Q: What does hybrid DFT (HSE06) give for a near-interfacial C_i defect in the SiO2-on-4H-SiC(1-100) structure (1.0 Å into the amorphous SiO2 from interface 1, bonded to 1 C + 1 O at charge +2, bonded to 1 O at charge -2) (remark: one site in one model; one charge is only metastable; includes a wider rearrangement of the stack; its rebonding leaves an atom further out short of a bond; this method missed its lab check; includes rebonding)?
A: The vertical level above valence band of 4H-SiC (charge +2 to +1) is 2.99 eV, the relaxation energy after the vertical transition (charge +2 to +1) is 3.17 eV and the mass-weighted displacement ΔQ between the charge states (+2/+1) is 4.9 amu^½ Å.